## a-InGaZnO4 at a low density of 4.75 g/cm³, O atom (bonded to 2 In and 2 Zn; to 1 In and 2 Zn without the defect; 3.41 Å from the defect) at an O vacancy (charge +2; the missing O was bonded to 3 In; nearest metals In at 2.3 Å, In at 2.5 Å, In at 2.7 Å, Ga at 3.2 Å and Ga at 3.6 Å)
HSE06 on r2SCAN geometries results
remark: such values missed their lab check; a learned potential made the glass
C_Q(¹⁷O): -3.46 MHz